Simulation summary

Q: What does RPBE give for a (101)-oriented surface of KIn2Bi3 (space group P-421m) (remark: relaxed again to a volume 11% larger than its try's)?
A: The Ead of H using RPBE is -0.01 eV, the OH adsorption energy (RPBE) is -0.22 eV and the ΔE_H* − ΔE_OH* from RPBE is 0.21 eV.

Q: What does RPBE give for a (20-1)-oriented surface of Ga2Ti7O6 (space group C2/m)?
A: The Ead of H using RPBE is -0.64 eV.

Q: What does RPBE give for a (110)-oriented surface of Fe4Co5 (space group I4/mmm)?
A: The Ead of H using RPBE is -0.41 eV, the Ead of S using RPBE is -1.89 eV and the RPBE adsorption energy difference E_ads(H) − E_ads(S) is 1.48 eV.

Q: What does RPBE give for a (0001)-oriented surface of Ni3Ti-type TiPd3?
A: The Ead of H using RPBE is -0.45 eV.